{"formula": "trigonal ZnCd2Se2Te(11-20) surface", "sg": "P3m1", "case": "film 4.4 angstroms in thickness", "xc": "GLLB-SC", "calculated bandgap energy [eV]": 3.45}
{"formula": "tetragonal HfGeO4 (hafnium germanate)", "sg": "I4_1/a", "case": "(001) surface, film 5.3 angstroms in thickness", "xc": "HSE06@PBE", "calculated bandgap energy [eV]": 5.03}